- (100) Sc2O3 surface (C2/m), 5.6 Å film: PBE (remark: doubtful: it includes the strain energy of another functional's geometry) surface energy σ 0.9 J m⁻²